Computed values

* tantala (Ta2O5) [No. 25]: r²SCAN longest distance from Ta to its first shell of neighbours 2.386 Å